{"compound": "amorphous InGaZnO4 with a low mass density of 4.75 g cm⁻³", "system": "O atom (bonded to 1 In, 1 Ga and 1 Zn; 2.60 Å from the defect) at an O vacancy holding two H (charge 0; as two H on metals; the missing O was bonded to 2 In and 1 Ga; nearest metals Ga at 1.7 Å, In at 2.0 Å, In at 2.4 Å, Ga at 3.3 Å and Zn at 3.8 Å)", "method": "LAK on r2SCAN geometries", "remark": "such values missed their lab check; a learned potential made the glass", "quadrupole coupling C_Q of ¹⁷O [MHz]": 3.38}